First-principles data

r2SCAN meta-GGA predicts that the recoil ejection of SiH from the surface of initially bare Si(111), with adatoms and rest atoms (2×2), then modified (added H: 1.3 per nm²) (whole SiH group kicked along the outward surface normal, 3 Si–Si bonds to the surface, group's Si atom 1.49 Å below the topmost atom, 1.54 nm² cell, 0 K) has a mean length of the Si-Si bonds anchoring it to the surface, before the kick of 2.33 Å, a d(Si-H) within the group, prior to the kick of 1.49 Å and a net Bader charge on the group before the kick of 0.22 e.